Calculated properties

Calculations on the (100) surface plane of TiAu4 (I4/m) (12.9 Å film) with PBEsol yield a computed band gap of 0.00 eV.
Calculations on vanadium substituting for Mo in Mo3S4 (R-3) (1 in 12) with MACE-MPA-0 (machine-learned potential) yield an energy of substitution of -0.49 eV.
Calculations on a sheet of Na2UI6 (R-3) (2 layers) with rVV10 (remark: doubtful: the reference from which the result counts may be unsound) yield a cleavage energy E_cl of 0.17 J/m².
With LDA, we obtain for the (110) surface plane of MnNiSn (F-43m) (10.2 Å film) (remark: doubtful) a spin polarization near E_F of 1.55 %.